Formula & Space group & Case & Functional & Remark & Result \\
\hline
GeSi2N4 (010) surface & No. 11 & film 4.4 angstroms in thickness & PBEsol+D3 & - & IP 5.88 eV \\
HfZrSi2O8 & No. 119 & - & PBEsol & - & lattice parameter along the a axis 6.599 Å; lattice constant c 5.971 Å \\
indium aluminum arsenide In5AlAs6 & No. 1 & Ge incorporated on the As sublattice (Ge_As) (site 4 of 6), 1/12 substitution & LDA & - & calculated HOMO-LUMO gap 0.000 eV \\
aluminum nitride (AlN) & - & neutral native N interstitial (N_i), supercell size: 36 atoms & PBEsol & - & maximum change in position of a host atom 0.617 Å \\
Rb2TaNbO6 & I4mm & - & SevenNet-l3i5+D3(BJ) (machine-learned potential) & - & bulk elastic modulus 61 GPa \\
CoNiSi4 & R-3m & In substituting for Si (4-fold site), 1 in 16 & PBEsol & - & lattice parameter along the a axis 3.809 Å; lattice constant c 18.71 Å; ⟨dNN⟩ (dopant site, 4-fold coordination) 2.446 Å; per-atom volume change ΔV/V0 3.216 % \\
hafnium oxysulfide (HfOS) & No. 198 & (001)-oriented surface, film 11.3 angstroms in thickness & PBEsol & doubtful & minimum nearest-neighbour distance 1.910 Å \\
Ta2Nb4C3 & Cm & - & LDA & - & DOS near EF (about ±0.4 eV) 0.440 states/eV per atom \\